Computed values

At the GGA-PBEsol level, Y4BiAsO4 [Cmmm] (remark: doubtful: the cell and its end members may not have kept one structure) shows a ΔH_mix relative to Y2BiO2 (I4/mmm) and Y2AsO2 (I4/mmm) of 10.73 meV atom⁻¹.